Compound & System & Functional & ZPE correction to the adsorption energy of the unreacted adsorbed state [eV] & Change in the reaction energy on including ZPE, for separated reactants going to separated products [eV] \\
\hline
H-terminated Si(001)-(2×1) under +1.5% in-plane strain & reaction BH3(g) + H* → BH2* + H2(g) (exchange with a surface group; the two bonds swap partners) at a surface Si atom, 2.44 nm² simulation cell & r²SCAN+rVV10 & 0.12 & -0.08 \\